When the (1 1 0) face of ordered Sn₀.₅Si₁.₅GeC [No. 42] (slab thickness = 4.9 Å) is calculated with DFT (PBEsol), the electron affinity is 4.05 eV.
We ran DFT (PBEsol) on K_Ca in post-titanite CaGe₂O₅ (sublattice concentration 1/4) and found that its substitutional energy is 6.10 eV.
We ran DFT (r2SCAN) on Mg₂Rh₃In [No. 65] and found that its electronic density of states near the Fermi level (within about 0.4 eV) is 0.451 states/eV per atom.
When P_Se (site 2 of 6) in HfPt₃Se₆Te₂ [No. 156] (sublattice concentration 1/18) is calculated with PET-MAD-S 1.6 (machine-learned potential) (remark: doubtful: it includes the strain energy of another functional's geometry), the substitutional energy is 0.77 eV.
When the (11-20) face of Ti₃TaAl₂C₂ [No. 156] (slab thickness = 7.6 Å) is calculated with hybrid DFT (HSE06), the theoretical band gap is 0.00 eV.
When neutral V_Sb (4-fold site) in BaAgCuSb₂ [No. 129] (30-atom supercell) is calculated with DFT (PBEsol), the electronic density of states near the Fermi level (within about 0.4 eV) is 0.325 states/eV per atom.
When FrNa₂Li₂CuP₂ [No. 12] is calculated with PET-MAD-S 1.6 (machine-learned potential) (remark: doubtful: the cell and its end members may not have kept one structure), the enthalpy of mixing ΔH_mix from the R-3m end members FrNa₂Cu₃P₂ and FrNa₂Li₃P₂ is -26.27 meV atom⁻¹.
When In_Ge in MgLu₂Ge₂ [No. 127] (sublattice concentration 1/12) is calculated with r²SCAN+SOC, the electronic density of states near the Fermi level (within about 0.4 eV) is 0.298 states/eV per atom.
When Cd_Bi (site 3 of 4) in Bi₄Ta₂O₁₁ [No. 2] (sublattice concentration 1/8) is calculated with MS1 (remark: doubtful: it includes the strain energy of another functional's geometry), the substitutional energy is 0.98 eV.
When Mo3WS6 [Pm] is calculated with SevenNet-l3i5 (machine-learned potential), the polycrystalline shear modulus in the Voigt-Reuss-Hill approximation is 40.10 GPa, the E_Hill is 105.3 GPa, the max. Γ phonon freq. (computed cell) is 402.5 1/cm, the enthalpy of mixing ΔH_mix from the P21/m end members Mo₂S₃ and W₂S₃ is -0.711 meV atom⁻¹, the isotropic Poisson ratio (VRH) is 0.313 and the longitudinal sound speed in the polycrystalline material is 4.734 km/s.
We ran TM on Sn_Zr (next to 3 S and 3 Se) in a sheet of Zr₂TiS₃Se₃ (sublattice concentration 1/6) and found that its theoretical widest gap in the density of states around E_F is 0.226 eV and its theoretical occupied-unoccupied gap is 0.226 eV.
We ran DFT (PBEsol) on ordered In₀.₂Al₀.₈P₀.₆Sb₀.₄ [No. 160] and found that its transverse acoustic velocity v_T in polycrystalline form is 3.017 km/s and its Θ_D (elastic) is 343.6 K.